Computed values

According to r2SCAN meta-GGA, GaZr3S3 (No. 11) has a density of 4.91 g/cc, a formation energy ΔE_cp relative to the most competing phases of 165 meV per atom, an atomization energy per atom of 5.55 eV atom⁻¹ and an electronic density of states at the Fermi level N(E_F) of 0.35 per eV per atom.